Simulation summary

When the (100) surface of BaInGa2Ge (C2) (4.8 Å film) is calculated with HSE (remark: doubtful: it includes the strain energy of another functional's geometry), the specific surface energy is 0.5 J/m2. When the (112̄0) surface of β-niobium hemicarbide (5.4 Å slab) is calculated with r2SCAN+SOC, the E_vac − EF is 3.3 eV. We ran r2SCAN+SOC on La₂Pt₄Ga₃Al (P4̄m2) and found that its DOS near EF (about ±0.4 eV) is 0.629 states/eV per atom. When the (10-11) surface of 4H-Ge (P63/mmc) (7.6 Å film, hydrogen-capped) is calculated with r²SCAN, the surface energy referenced to the bulk and molecular H₂ is 0.434 J/m2. We ran HISS on the (111) surface of Cs₂PoAt₆ (Fm3̄m) (20.7 Å slab) and found that its EA is 4.2 eV. When Y2Pd2In (P4/mbm) is calculated with MS-B86bl (remark: doubtful), the DOS near EF (about ±0.2 eV) is 0.467 states/eV per atom. We ran r²SCAN on F substituting for O (site 1 of 2) in Rb4RhO5 (I4) (1 in 15) (remark: doubtful: the moment doesn't fit the electron count, so bands are partly filled on this k-mesh) and found that its cell spin magnetic moment is 8.276 μB and its largest local magnetic moment (spin contribution) is 1.251 μB. When HfMoO4 (I41/amd) is calculated with r2SCAN+rVV10, the largest local magnetic moment (spin contribution) is 1.439 μB. We ran optB88-vdW on Ag substituting for Zn (site 2 of 3) in Ca2Pt3PdZn4 (C222) (1 in 12) (remark: doubtful: it includes the strain energy of another functional's geometry) and found that its substitution energy is 0.8 eV. When C substituting for Ge in orthorhombic copper metagermanate (sublattice concentration 1/6) is calculated with PBEsol+DMFT (remark: not the ground state), the largest paramagnetic-state d-shell local moment at long times is 0.863 μB and the max. d-shell μ_inst is 0.941 μB. When the (100) surface of KAu₃Sn₃ (Pmmn) (7.0 Å slab) is calculated with GGA-PBEsol, the E_vac − EF is 3.7 eV. When In substituting for Au in PdAuO₂ (P6₃/mmc) (sublattice concentration 1/8) is calculated with r2SCAN+SOC, the DOS near EF (about ±0.4 eV) is 0.561 states/eV per atom. We ran GGA-PBEsol on Hf2TaTiV4Ge4 (Amm2) and found that its cell volume per atom is 16 Å³/atom. We ran HSE on the (110) surface of Ag2ClBr (I-42d) (4.2 Å film) and found that its computed minimum direct band gap is 3.477 eV. When Na substituting for Sr in SrScAs (I4/mmm) (1 in 10) is calculated with r²SCAN, the DOS near EF (about ±0.4 eV) is 0.899 states/eV per atom. When the (010) surface of PdNiTe (Pnma) (7.5 Å slab) is calculated with GGA-PBEsol, the specific surface energy is 1.0 J/m2. We ran r²SCAN on a neutral missing Te atom in ZrTiSe₃Te (P3m1) (relative to the pure elements, supercell of 54 atoms) (remark: doubtful: it includes the strain energy of another functional's geometry) and found that its defect formation energy is 1.7 eV. We ran DFT-LDA on Cu₂Al₂SSe₃ (C2) (remark: doubtful: it includes the strain energy of another functional's geometry) and found that its E_form is -0.7 eV per atom. When Cr substituting for Ag in chalcopyrite silver aluminium diselenide (I4̄2d) (sublattice concentration 1/10) is calculated with GGA-PBEsol, the cell spin magnetic moment is 4.931 μB and the largest local magnetic moment (spin contribution) is 3.916 μB. We ran vdW-DF2 on As substituting for P (4-fold site) in ThCo₂P₂ (P4/nmm) (sublattice concentration 1/12) and found that its DOS near EF (about ±0.4 eV) is 0.513 states/eV per atom, its spin polarisation in the vicinity of the Fermi level is 3.12 %, its cell spin magnetic moment is 3.749 μB and its largest local magnetic moment (spin contribution) is 0.752 μB. When the (110) surface of Ru₂CoNi₂Al₅ (P4mm) (4.2 Å slab) is calculated with HSE, the computed band gap Eg is 0.0 eV. We ran GGA-PBEsol on a neutral missing Te atom in a sheet of ordered MoSe₁.₅Te₀.₅ (cell size N_atoms = 36) (remark: doubtful) and found that its EA is 4.4 eV. When HfTi3As2P2 (P3m1) is calculated with r2SCAN-L, the DOS near EF (about ±0.4 eV) is 0.413 states/eV per atom. We ran BLYP on a neutral La interstitial in MgLaSb₂ (P4/nmm) (relative to the pure elements, supercell of 64 atoms) (remark: doubtful: it includes the strain energy of another functional's geometry) and found that its defect formation energy is 3.3 eV.